Formula, Case, Theory, Remark, Length of the shortest aluminum–chlorine bond [angstrom], Distance from Al to its farthest bonded Cl neighbor [angstrom], Al–N bond length to the surface [angstrom], Al–Ti bond length to the surface [angstrom], Height above the topmost non-hydrogen atom of the adsorbate-free surface [angstrom]
clean (100)-oriented TiN surface, "Al atom (in AlCl2; bonded to 2 Cl, and to N and Ti of the surface) of the adsorbed product of the step AlCl3 → AlCl2* + Cl*, θ = 0.86 nm⁻²", r2SCAN+rVV10, the product may have lower forms, 2.20, 2.21, 2.00, 2.55, 1.9